DFT results

1. TiHfSi [P4/nmm, #129], uniaxial [110] strain of +1.6%: hybrid DFT (HSE06) average volume per atom 17.3 Å3/atom
2. alpha-elemental nitrogen [Pa$\bar{3}$, #205], under 2 GPa: rVV10 (remark: doubtful: two programs disagree under rVV10) average volume per atom 16.1 Å3/atom